amorphous In-Zn oxide (In:Zn = 2:1), In atom (bonded to 6 O; 3.06 Å from the defect) at interstitial H (charge +1; as a hydroxyl; nearest metals Zn at 2.5 Å, In at 2.6 Å, In at 2.7 Å, In at 3.1 Å and Zn at 3.1 Å); r2SCAN meta-GGA (remark: not checked against measurements; a learned potential made the glass; includes a lasting rearrangement of the glass; without the cell's charged background, about 0.2 eV higher per unit of positive charge; with the core hole its sign may differ); In 1s XPS binding energy shift (initial-state approximation) referenced to the mean of all In sites in the defect-free film: -0.16 eV; In 1s binding energy shift in the initial-state approximation, relative to the same atom without the defect: -0.12 eV
MgAl₂O₄ in the amorphous state, one He atom, static geometry at the minimum-energy site of one simulation cell, centre 2.5 Å from the closest atom of the guest-free glass, closest contact He···Mg = 2.51 Å; r²SCAN+rVV10 (remark: a learned potential made the glass); maximum guest harmonic frequency in the frozen-host approximation: 300 cm^-1; 2nd largest harmonic wavenumber of the guest species with the host immobilized: 190 cm^-1; 3rd highest harmonic frequency of the guest (host atoms fixed): 160 cm^-1
hexagonal niobium(III) nitride (NbN) in P-6m2, F at a vacancy trap on the Nb sublattice; r2SCAN meta-GGA (remark: not checked against measurements); base-10 logarithm of the number of vacancies per host atom needed to bind half of the fluorine atoms at 100 °C: -38.1; base-10 logarithm of the number of vacancies per host atom needed to bind half of the fluorine atoms at 400 °C: -21.6; base-10 logarithm of the number of vacancies per host atom needed to bind half of the fluorine atoms at 800 °C: -13.9
bare β-Si₃N₄ (10-10) surface, surface N atom (bonded to 3 Si; 2.0 Å below the adsorbate-free surface's top heavy atom; N-Si 1.75 to 1.77 Å) beside intact adsorbed Hf(NMe2)4, at a coverage of 0.76/nm²; HSE06 ΔSCF on r²SCAN+rVV10 geometries (remark: its lab check passed, but had no case like this; at best metastable, as a reacted form is lower; a bond of the surface opens); BE(N 1s) relative to E_vac of the surface prior to adsorption (single-line experimental calibration): 403.38 eV; XPS chemical shift of N 1s from the substrate component: -0.20 eV
CuCl₂(001) surface, reaction Cu(PEt3)* + PEt3(g) → Cu(PEt3)2* at a top Cu atom (originally bonded to 4 Cl), A = 1.67 nm² per surface cell; r²SCAN+rVV10 (remark: not checked against measurements; a lower magnetic state may exist; a state may be metastable; a structure isn't fully relaxed; another spin state is close in energy; includes a change of distant moments; its electronic state is in doubt); ligand uptake energy (negative = exothermic): -1.20 eV
transition state of the gas-phase abstraction Ru(acac)3 + CH3 → Ru(CH3C(O)CHC(CH2)O)(acac)2 + CH4, triplet path; acac: acetylacetonate; ωB97X-D3(BJ); length of the breaking C–H bond: 1.29 Å; Mayer bond order of the breaking C–H bond: 0.56; distance between the C and H atoms of the bond being made: 1.41 Å; Mayer's bond order for the nascent carbon-hydrogen bond: 0.49
monoclinic hafnium(IV) oxide, aluminum–yttrium complex (Al_{Hf}–Y_{Hf}), charge -1, spin 1/2, about C1 symmetry, nucleus: Al with 6 O at 1.85 to 2.16 Å, part of the defect, 1.88 Å from the atom with the most spin; DD-PBE0 on HSE06 geometries (remark: this charge is never the stable one); ²⁷Al CQ: -3.38 MHz; integrated spin magnetization in the atom's Voronoi volume: -0.005 electrons
monoclinic ZrO2 in P21/c, Cl on O's site next to La on Zr's site, in its lowest form at each charge; DD-r²SCAN (remark: the supercell may bias an open shell's anisotropy; unreliable, as a carrier is only weakly bound; not checked against measurements); lowest eigenvalue of the elastic dipole tensor in charge state -1, with the Fermi level at the VBM (positive for lattice expansion): 13.9 eV; intermediate principal value of the elastic dipole tensor (positive = expansive) for charge state -1, Fermi level at the VBM: 28.1 eV; largest principal elastic dipole component, q = -1, Fermi level referenced to and set at the VBM (positive sign for lattice dilation): 37.9 eV
amorphous hydrogenated silicon with 10 at.% hydrogen content (simulated as H₁₂Si₁₀₈), reaction Si-Si + HBr → Si-Br + H-Si of one molecule with one Si-Si bond, chosen typical bond 2.29 Å, attacked Si 1×H + 3×Si, leaving Si 4×Si at 103°, 113°, 123° to the bond; rev-vdW-DF2 on r²SCAN+rVV10 geometries (remark: barely checked against measurements; a learned potential made the glass; some cells of the glass have a lower form; probably about 0.2 eV too low, to judge by coupled cluster on molecules; the attacked bond doesn't fully break); saddle-point energy (isolated molecule + pristine glass taken as zero): 1.01 eV
amorphous Ga-Zn-O with Ga:Zn = 1:5, Zn atom (neighbours O at 1.86, 1.93, 1.97 and 2.11 Å; nearest metal Zn at 2.58 Å; 2.84 Å from the defect) at interstitial H (charge +1; as a hydroxyl; nearest metals Zn at 2.4 Å, Ga at 2.5 Å, Zn at 2.6 Å, Zn at 2.6 Å and Zn at 2.8 Å); r2SCAN meta-GGA (remark: such values missed their lab check; a learned potential made the glass; includes a lasting rearrangement of the glass; the sign means little, as η is near 1); ⁶⁷Zn quadrupolar coupling constant C_Q: 23.0 MHz; EFG tensor asymmetry: 0.89
tetragonal P42/nmc ZrO₂ with Y substituting 12.5% of the cation sites and charge-compensating vacancies on 3.12% of the O sites, lattice-matched to the polar phase's (111) plane under +2% biaxial strain, own minimum-energy orientation, cation disorder from a single Zr₂₈Y₄O₆₂ SQS; r2SCAN meta-GGA (remark: the same calculation in r2SCAN+rVV10 missed its lab check; the polar phase is strongly distorted; a more distorted form of the stress-free polar phase is lower; the tetragonal cell is distorted, and is tetragonal only on average); energy difference from the polar Pca2_1 film, E − E_film(Pca2_1): -34.1 meV per formula unit
interstitial H in amorphous In-Y oxide (In:Y = 5:1); HISS (remark: a learned potential made the glass; not checked against measurements; leaves out levels buried in the valence band; some of its traps are shallow in r2SCAN, and may ionise in a larger cell); site-to-site scatter (1σ) of the occupied KS defect level, charge state -1, hydroxyl and two trapped electrons: 0.38 eV
interstitial H in a-InGaZnO₄ at a reduced density of 5.53 g/cm³, average for 6 sites where 1 Ga and 2 Zn surround the hydroxyl oxygen, Fermi energy at the conduction band edge, chemical potential set by ½H₂; HSE06 hybrid DFT (remark: a learned potential made the glass; not checked against measurements); E^f (q = +1): -0.59 eV
amorphous Ga-Zn-O with Ga:Zn = 5:1, O atom (bonded to 3 Ga; 2.72 Å from the defect) at interstitial H (charge +1; as a hydroxyl; nearest metals Ga at 2.3 Å, Ga at 2.4 Å, Ga at 2.7 Å, Ga at 2.9 Å and Ga at 3.1 Å); r2SCAN meta-GGA (remark: not checked against measurements; a learned potential made the glass; without the cell's charged background, about 0.2 eV higher per unit of positive charge; with the core hole its sign may differ); O 1s XPS binding energy shift (initial-state approximation) referenced to the mean of all O sites in the defect-free film: -0.11 eV; O 1s binding energy shift in the initial-state approximation, relative to the same atom without the defect: 0.01 eV
hexagonal molybdenum monocarbide (MoC) in P-6m2, Ta impurity, chemical-potential range limited by precipitation of the pure elements or by vacancies forming spontaneously, without other compounds as competing phases; r2SCAN meta-GGA (remark: this method missed its lab check); equilibrium activation energy for diffusion by the Mo vacancy mechanism, relative to its most stable site (Mo-rich limit): 8.81 eV; Q (V_Mo mechanism, equilibrium, C-rich, from the most stable site): 8.38 eV
hydroxylated α-Al₂O₃(0001) with 15.3 bridging OH per nm², reaction O-H* + GeH4 → O-GeH3* + H2 (first ligand exchange), lateral cell size 1.37 nm²; HSE06-D3(BJ)//r²SCAN+rVV10; post-reaction slab LUMO (vs. vacuum, any volatile product removed): -0.78 eV